First-principles data

At the LDA level, RhNi<sub>4</sub> (110) in I4/m, no. 87 (4.0 Å slab) (remark: doubtful: it includes the strain energy of another functional's geometry) shows a specific surface energy of 3.4 J m⁻².